Relaxed structures from a DFT study of a CuInP2S6-type monolayer of AgLaP2S6

They can include metastable forms, forms that only their symmetry keeps from distorting, and reference structures, such as a clean host or a free molecule. Many lattices were held, and may come from another functional.

A free-standing sheet (1 Ag, 1 La, 2 P and 6 S atoms), relaxed in r2SCAN+rVV10 with the lattice free:
10
Lattice="5.5484 -3.2033 0 5.5484 3.2033 0 0 0 18" pbc="T T F"
S 5.098 -1.31 7.323
S 1.865 -0.557 7.323
S 4.133 1.867 7.323
P 0 0 7.843
La 7.398 0 8.534
Ag 3.699 0 9.888
P 0 0 10.078
S 7.094 -2.019 10.681
S 9.299 0.746 10.681
S 5.801 1.273 10.681

A free-standing sheet (1 Ag, 1 La, 2 P and 6 S atoms), relaxed in r2SCAN+rVV10:
10
Lattice="5.5484 -3.2033 0 5.5484 3.2033 0 0 0 18" pbc="T T F"
S 5.097 -1.308 7.327
S 1.864 -0.556 7.322
S 4.133 1.868 7.323
P 5.548 -3.203 7.844
La 7.399 0.001 8.534
Ag 3.7 -0.002 9.897
P 0 -0.001 10.079
S 7.094 -2.02 10.681
S 9.299 0.744 10.683
S 5.802 1.272 10.681

A free-standing sheet (1 Ag, 1 La, 2 P and 6 S atoms), relaxed in r2SCAN+rVV10 with the lattice free:
10
Lattice="5.6043 -3.2357 0 5.6043 3.2357 0 0 0 18" pbc="T T F"
S 5.506 -1.299 7.285
S 1.726 -0.883 7.285
S 3.977 2.182 7.285
P 0 0 7.873
Ag 3.736 0 9
La 7.472 0 9
P 0 0 10.127
S 3.977 -2.182 10.715
S 1.726 0.883 10.715
S 5.506 1.299 10.715

A free-standing sheet (1 Ag, 1 La, 2 P and 6 S atoms), relaxed in r2SCAN+rVV10:
10
Lattice="5.5484 -3.2033 0 5.5484 3.2033 0 0 0 18" pbc="T T F"
S 5.443 -1.273 7.267
S 1.724 -0.873 7.267
S 3.93 2.147 7.267
P 0 0 7.867
Ag 3.698 0 9
La 7.398 0 9
P 0 0 10.133
S 3.93 -2.147 10.733
S 1.724 0.873 10.733
S 5.443 1.273 10.733

A free-standing sheet (1 Ag, 1 La, 2 P and 6 S atoms), relaxed in r2SCAN+rVV10 while held at one point of the path of reversal:
10
Lattice="5.5484 -3.2033 0 5.5484 3.2033 0 0 0 18" pbc="T T F"
S 5.443 -1.273 7.269
S 1.724 -0.873 7.269
S 3.93 2.147 7.269
P 0 0 7.869
Ag 3.699 -0.001 9.002
La 7.398 0.001 9.002
P 0 0 10.136
S 3.93 -2.147 10.736
S 1.724 0.874 10.735
S 5.443 1.273 10.735

A free-standing sheet (2 Ag, 2 La, 4 P and 12 S atoms), relaxed in r2SCAN+rVV10:
20
Lattice="5.5484 -3.2033 0 11.0967 6.4067 0 0 0 18" pbc="T T F"
S 9.737 5.289 6.949
S 5.695 -1.294 6.997
S 1.986 -0.925 7.099
S 7.184 3.061 7.366
P 0.235 -0.028 7.549
S 4.059 1.754 7.522
S 10.109 1.878 7.662
P 10.847 0.037 8.047
La 12.907 2.892 8.372
La 7.47 0.302 8.596
Ag 3.724 0.006 9.712
P 0.079 -0.004 9.775
P 11.033 -0.025 10.289
Ag 9.239 3.175 10.278
S 14.888 3.933 10.287
S 11.407 4.474 10.431
S 7.112 -2.01 10.479
S 5.777 1.241 10.816
S 12.612 1.176 10.793
S 9.256 0.695 10.982

A free-standing sheet (2 Ag, 2 La, 4 P and 12 S atoms), relaxed in r2SCAN+rVV10:
20
Lattice="5.5484 -3.2033 0 11.0967 6.4067 0 0 0 18" pbc="T T F"
S 5.098 -1.31 7.321
S 1.865 -0.557 7.321
S 4.133 1.867 7.321
S 10.647 1.894 7.321
S 7.413 2.646 7.321
S 9.682 5.07 7.321
P 0 0 7.842
P 5.548 3.203 7.842
La 7.398 0 8.533
La 12.946 3.203 8.533
Ag 3.699 0 9.886
Ag 9.247 3.203 9.886
P 0 0 10.076
P 5.548 3.203 10.076
S 7.094 -2.019 10.679
S 9.299 0.746 10.679
S 12.642 1.184 10.679
S 5.801 1.273 10.679
S 14.847 3.95 10.679
S 11.35 4.476 10.679

A free-standing sheet (1 Ag, 1 La, 2 P and 6 S atoms), relaxed in r2SCAN with the lattice free:
10
Lattice="5.5831 -3.2234 0 5.5831 3.2234 0 0 0 18" pbc="T T F"
S 5.158 -1.323 7.41
S 1.858 -0.582 7.41
S 4.15 1.905 7.41
P 0 0 7.927
La 7.444 0 8.632
Ag 3.722 0 10.056
P 0 0 10.163
S 7.13 -2.042 10.771
S 9.369 0.749 10.771
S 5.833 1.293 10.771

A free-standing sheet (1 Ag, 1 La, 2 P and 6 S atoms), relaxed in r2SCAN:
10
Lattice="5.5831 -3.2234 0 5.5831 3.2234 0 0 0 18" pbc="T T F"
S 5.156 -1.322 7.325
S 1.857 -0.581 7.32
S 4.149 1.906 7.321
P 5.582 -3.223 7.839
La 7.445 0.002 8.544
Ag 3.723 -0.001 9.976
P 0.001 0 10.076
S 7.131 -2.042 10.683
S 9.369 0.747 10.685
S 5.834 1.292 10.683

A free-standing sheet (1 Ag, 1 La, 2 P and 6 S atoms), relaxed in r2SCAN with the lattice free:
10
Lattice="5.6419 -3.2573 0 5.6419 3.2573 0 0 0 18" pbc="T T F"
S 5.553 -1.318 7.292
S 1.724 -0.892 7.292
S 4.007 2.211 7.292
P 0 0 7.875
Ag 3.761 0 9
La 7.523 0 9
P 0 0 10.125
S 4.007 -2.211 10.708
S 1.724 0.892 10.708
S 5.553 1.318 10.708

A free-standing sheet (1 Ag, 1 La, 2 P and 6 S atoms), relaxed in r2SCAN:
10
Lattice="5.5831 -3.2234 0 5.5831 3.2234 0 0 0 18" pbc="T T F"
S 5.485 -1.291 7.274
S 1.723 -0.881 7.274
S 3.959 2.172 7.274
P 0 0 7.869
Ag 3.721 0 9
La 7.444 0 9
P 0 0 10.131
S 3.959 -2.172 10.726
S 1.723 0.881 10.726
S 5.485 1.291 10.726

A free-standing sheet (1 Ag, 1 La, 2 P and 6 S atoms), relaxed in r2SCAN while held at one point of the path of reversal:
10
Lattice="5.5831 -3.2234 0 5.5831 3.2234 0 0 0 18" pbc="T T F"
S 5.484 -1.289 7.278
S 1.721 -0.88 7.275
S 3.958 2.174 7.275
P 5.582 -3.223 7.871
Ag 3.726 -0.004 9.002
La 7.444 0.003 9.002
P 0 0 10.133
S 3.959 -2.174 10.731
S 1.723 0.881 10.726
S 5.485 1.29 10.728

A free-standing sheet (2 Ag, 2 La, 4 P and 12 S atoms), relaxed in r2SCAN:
20
Lattice="5.5831 -3.2234 0 11.1662 6.4468 0 0 0 18" pbc="T T F"
S 9.776 5.37 6.923
S 5.764 -1.306 6.986
S 1.957 -0.955 7.08
S 7.229 3.062 7.378
P 0.226 -0.024 7.531
S 4.091 1.774 7.531
S 10.191 1.872 7.653
P 10.923 0.033 8.047
La 12.989 2.91 8.378
La 7.528 0.293 8.597
Ag 3.755 0.018 9.749
P 0.072 -0.004 9.76
P 11.106 -0.023 10.289
Ag 9.292 3.192 10.339
S 14.991 3.967 10.275
S 11.458 4.511 10.414
S 7.149 -2.039 10.467
S 12.683 1.178 10.801
S 5.82 1.262 10.815
S 9.327 0.697 10.983

A free-standing sheet (2 Ag, 2 La, 4 P and 12 S atoms), relaxed in r2SCAN:
20
Lattice="5.5831 -3.2234 0 11.1662 6.4468 0 0 0 18" pbc="T T F"
S 5.158 -1.323 7.319
S 1.858 -0.582 7.319
S 4.15 1.905 7.319
S 10.741 1.9 7.319
S 7.442 2.642 7.319
S 9.733 5.128 7.319
P 0 0 7.837
P 5.583 3.223 7.837
La 7.444 0 8.542
La 13.027 3.223 8.542
Ag 3.722 0 9.966
Ag 9.305 3.223 9.966
P 0 0 10.073
P 5.583 3.223 10.073
S 7.13 -2.042 10.681
S 9.369 0.749 10.681
S 12.713 1.182 10.681
S 5.833 1.293 10.681
S 14.952 3.972 10.681
S 11.416 4.516 10.681

A free-standing sheet (1 Ag, 1 La, 2 P and 6 S atoms), relaxed in PBEsol with the lattice free:
10
Lattice="5.4747 -3.1608 0 5.4747 3.1608 0 0 0 18" pbc="T T F"
S 4.974 -1.269 7.432
S 1.889 -0.513 7.432
S 4.087 1.781 7.432
P 0 0 7.935
La 7.3 0 8.594
Ag 3.65 0 10.031
P 0 0 10.166
S 7.023 -1.961 10.766
S 9.137 0.741 10.766
S 5.739 1.22 10.766

A free-standing sheet (1 Ag, 1 La, 2 P and 6 S atoms), relaxed in PBEsol:
10
Lattice="5.4747 -3.1608 0 5.4747 3.1608 0 0 0 18" pbc="T T F"
S 4.972 -1.267 7.34
S 1.887 -0.51 7.333
S 4.086 1.783 7.333
P 5.474 -3.16 7.838
La 7.3 0.001 8.497
Ag 3.652 -0.003 9.944
P 0.001 -0.001 10.07
S 7.024 -1.962 10.669
S 9.137 0.738 10.672
S 5.741 1.22 10.671

A free-standing sheet (1 Ag, 1 La, 2 P and 6 S atoms), relaxed in PBEsol with the lattice free:
10
Lattice="5.5521 -3.2055 0 5.5521 3.2055 0 0 0 18" pbc="T T F"
S 5.435 -1.262 7.291
S 1.742 -0.871 7.291
S 3.927 2.132 7.291
P 0 0 7.875
Ag 3.701 0 9
La 7.403 0 9
P 0 0 10.125
S 3.927 -2.132 10.709
S 1.742 0.871 10.709
S 5.435 1.262 10.709

A free-standing sheet (1 Ag, 1 La, 2 P and 6 S atoms), relaxed in PBEsol:
10
Lattice="5.4747 -3.1608 0 5.4747 3.1608 0 0 0 18" pbc="T T F"
S 5.35 -1.226 7.264
S 1.738 -0.859 7.264
S 3.862 2.086 7.264
P 0 0 7.866
Ag 3.65 0 9
La 7.3 0 9
P 0 0 10.134
S 3.862 -2.086 10.736
S 1.738 0.859 10.736
S 5.35 1.226 10.736

A free-standing sheet (1 Ag, 1 La, 2 P and 6 S atoms), relaxed in PBEsol while held at one point of the path of reversal:
10
Lattice="5.4747 -3.1608 0 5.4747 3.1608 0 0 0 18" pbc="T T F"
S 5.349 -1.224 7.268
S 1.737 -0.857 7.267
S 3.861 2.087 7.265
P 5.473 -3.16 7.868
Ag 3.656 -0.007 9.002
La 7.3 0.003 9.002
P -0.001 0 10.137
S 3.861 -2.088 10.742
S 1.737 0.859 10.736
S 5.349 1.226 10.737

A free-standing sheet (2 Ag, 2 La, 4 P and 12 S atoms), relaxed in PBEsol:
20
Lattice="5.4747 -3.1608 0 10.9495 6.3217 0 0 0 18" pbc="T T F"
S 6.012 -1.387 6.771
S 12.754 4.954 6.826
S 9.472 5.333 6.808
P 11.199 6.162 7.411
Ag 3.886 -0.368 7.71
S 3.824 2.124 7.658
S 10.433 2.081 7.747
S 7.236 2.802 7.978
P 10.768 0.194 8.347
La 13 2.811 8.809
La 6.888 0.026 9.183
P 0.258 -0.059 9.652
S 4.277 -1.821 10.022
S 2.058 0.6 10.252
Ag 8.693 3.189 10.307
S 10.884 4.373 10.341
P 10.687 0.136 10.588
S 8.863 0.879 11.172
S 5.36 1.387 11.188
S 12.216 1.354 11.228

A free-standing sheet (2 Ag, 2 La, 4 P and 12 S atoms), relaxed in PBEsol:
20
Lattice="5.4747 -3.1608 0 10.9495 6.3217 0 0 0 18" pbc="T T F"
S 4.974 -1.269 7.333
S 1.889 -0.513 7.333
S 4.087 1.781 7.333
S 10.449 1.892 7.333
S 7.363 2.648 7.333
S 9.561 4.942 7.333
P 0 0 7.836
P 5.475 3.161 7.836
La 7.3 0 8.495
La 12.774 3.161 8.495
Ag 3.65 0 9.932
Ag 9.125 3.161 9.932
P 0 0 10.067
P 5.475 3.161 10.067
S 7.023 -1.961 10.667
S 9.137 0.741 10.667
S 5.739 1.22 10.667
S 12.498 1.2 10.667
S 14.611 3.902 10.667
S 11.214 4.381 10.667

A free-standing sheet (1 Ag, 1 La, 2 P and 6 S atoms), relaxed in LDA with the lattice free:
10
Lattice="5.4108 -3.1239 0 5.4108 3.1239 0 0 0 18" pbc="T T F"
S 4.873 -1.25 7.453
S 1.892 -0.471 7.453
S 4.057 1.721 7.453
P 0 0 7.949
La 7.214 0 8.564
Ag 3.607 0 10.023
P 0 0 10.169
S 6.953 -1.921 10.752
S 9.009 0.734 10.752
S 5.681 1.187 10.752

A free-standing sheet (1 Ag, 1 La, 2 P and 6 S atoms), relaxed in LDA:
10
Lattice="5.4108 -3.1239 0 5.4108 3.1239 0 0 0 18" pbc="T T F"
S 4.871 -1.249 7.357
S 1.89 -0.47 7.351
S 4.056 1.722 7.352
P 5.41 -3.123 7.849
La 7.215 0.001 8.463
Ag 3.609 -0.002 9.932
P 0.001 -0.001 10.068
S 6.954 -1.921 10.651
S 9.009 0.732 10.653
S 5.683 1.186 10.653

A free-standing sheet (1 Ag, 1 La, 2 P and 6 S atoms), relaxed in LDA with the lattice free:
10
Lattice="5.4859 -3.1673 0 5.4859 3.1673 0 0 0 18" pbc="T T F"
S 5.348 -1.232 7.298
S 1.745 -0.849 7.298
S 3.878 2.08 7.298
P 0 0 7.876
Ag 3.657 0 9
La 7.314 0 9
P 0 0 10.124
S 3.878 -2.08 10.702
S 1.745 0.849 10.702
S 5.348 1.232 10.702

A free-standing sheet (1 Ag, 1 La, 2 P and 6 S atoms), relaxed in LDA:
10
Lattice="5.4108 -3.1239 0 5.4108 3.1239 0 0 0 18" pbc="T T F"
S 5.268 -1.198 7.271
S 1.74 -0.839 7.27
S 3.814 2.037 7.27
P 0 0 7.867
Ag 3.605 0 9
La 7.215 0 9
P 0 0 10.133
S 3.814 -2.037 10.73
S 1.74 0.839 10.73
S 5.268 1.198 10.729

A free-standing sheet (1 Ag, 1 La, 2 P and 6 S atoms), relaxed in LDA while held at one point of the path of reversal:
10
Lattice="5.4108 -3.1239 0 5.4108 3.1239 0 0 0 18" pbc="T T F"
S 5.267 -1.196 7.274
S 1.739 -0.837 7.272
S 3.813 2.038 7.271
P 5.41 -3.123 7.869
Ag 3.612 -0.006 9.002
La 7.216 0.003 9.002
P -0.001 0 10.136
S 3.813 -2.039 10.736
S 1.739 0.839 10.731
S 5.267 1.197 10.732

A free-standing sheet (2 Ag, 2 La, 4 P and 12 S atoms), relaxed in LDA:
20
Lattice="5.4108 -3.1239 0 10.8217 6.2479 0 0 0 18" pbc="T T F"
S 5.951 -1.379 6.759
S 12.631 4.868 6.831
S 9.361 5.228 6.831
P 11.081 6.071 7.408
Ag 3.854 -0.369 7.705
S 3.78 2.092 7.654
S 10.294 2.09 7.772
S 7.173 2.803 8.008
P 10.634 0.208 8.361
La 12.864 2.774 8.836
La 6.792 0.032 9.163
P 0.274 -0.058 9.639
S 4.252 -1.759 9.993
S 2.074 0.588 10.227
Ag 8.574 3.153 10.295
S 10.743 4.32 10.346
P 10.539 0.136 10.592
S 8.722 0.876 11.169
S 5.257 1.349 11.168
S 12.062 1.341 11.241

A free-standing sheet (2 Ag, 2 La, 4 P and 12 S atoms), relaxed in LDA:
20
Lattice="5.4108 -3.1239 0 10.8217 6.2479 0 0 0 18" pbc="T T F"
S 4.873 -1.25 7.351
S 1.892 -0.471 7.351
S 4.057 1.721 7.351
S 10.284 1.874 7.351
S 7.302 2.652 7.351
S 9.468 4.845 7.351
P 0 0 7.847
P 5.411 3.124 7.847
La 7.214 0 8.462
La 12.625 3.124 8.462
Ag 3.607 0 9.92
Ag 9.018 3.124 9.92
P 0 0 10.066
P 5.411 3.124 10.066
S 6.953 -1.921 10.649
S 9.009 0.734 10.649
S 5.681 1.187 10.649
S 12.364 1.203 10.649
S 14.42 3.858 10.649
S 11.092 4.311 10.649

A free-standing sheet (2 Ag, 2 La, 4 P and 12 S atoms), loosely relaxed in r2SCAN+rVV10:
20
Lattice="11.0967 -6.4067 0 5.5484 3.2033 0 0 0 18" pbc="T T F"
S 14.88 -3.928 6.977
S 11.41 -4.477 7.133
S 7.139 1.993 7.164
S 5.935 -1.296 7.529
S 12.739 -1.218 7.479
S 9.419 -0.758 7.676
P 0.014 -0.006 7.667
Ag 3.763 -0.002 7.682
P 5.705 -3.224 8.186
Ag 9.364 -3.247 8.211
La 13.096 -3.528 9.363
La 7.436 0.286 9.59
P 16.474 -3.262 9.908
S 4.638 1.307 10.301
S 9.69 -4.974 10.427
P 5.864 -3.199 10.411
S 1.717 0.119 10.584
S 7.615 -2.305 10.861
S 4.27 -2.105 11.007
S 11.319 -1.933 10.962
